crystal, symmetry, system, theory, remark, result
monoclinic LuO2H2Cl, "P21/m, #11", -, r²SCAN+rVV10, -, exfoliation energy (E_exf) 49.2 meV/Å^2; energy per atom required to isolate a layer from the bulk 88 meV atom⁻¹; monolayer IP 7.53 eV; monolayer electron affinity 2.63 eV; monolayer thickness between outermost atomic centers 5.26 Å
monoclinic Al2InP3, "Cc, #9", "Al monovacancy, site 4a at 0.0 0.25 0.5", HSE06, -, transition level ε(2−/3−) measured from the VBM 1.53 eV; transition level ε(2−/3−) measured down from the CBM 0.79 eV
monoclinic NbAlO4, -, Al-on-Nb antisite defect, HSE06, -, transition level ε(+/−) measured from the VBM 1.85 eV; transition level ε(+/−) measured down from the CBM 3.26 eV; transition level ε(−/2−) measured from the VBM 2.67 eV; transition level ε(−/2−) measured down from the CBM 2.44 eV
monoclinic TiMn2Se6, "C2/m, #12", -, r²SCAN+rVV10, -, exfoliation energy (E_exf) 19.3 meV/Å^2; energy per atom required to isolate a layer from the bulk 69 meV atom⁻¹; exfoliation energy for a more favorable stacking order 20.5 meV/Å^2; monolayer IP 5.16 eV; monolayer electron affinity 5.10 eV
monoclinic ordered Mg0.5Zn0.5Se, "Cm, #8", interstitial H atom, HSE06, -, transition level ε(+/−) measured from the VBM 1.72 eV; transition level ε(+/−) measured down from the CBM 1.28 eV
MgGeN2, Cm, "Li on Mg's site, site 2a at 0.25 0 0.75", DD-RSH-CAM, further charges may be stable, acceptor ionization energy (0/−) 1.27 eV; transition level ε(0/−) measured down from the CBM 2.13 eV
orthorhombic YOF, "Pnma, #62", O monovacancy, r²SCAN with HSE06 band edges, -, "zero-phonon line for hole capture in charge state +1 3.61 eV; dFC (hole capture, initial charge state +1) 1.68 eV; ⟨ħω⟩ (h⁺ capture, initial q = +1) 44 meV; lower-bound estimate of the Huang–Rhys parameter S for hole trapping in charge state +1 37.9; crossing-point barrier for nonradiative multiphonon hole capture by the center in charge state +1 0.56 eV; PL band maximum ħω_max for radiative capture of a VBM hole in charge state +1 1.93 eV"
Co6GaAl5, Cmmm, "(021) surface, ending in Co over Ga", r2SCAN, -, work function φ 4.34 eV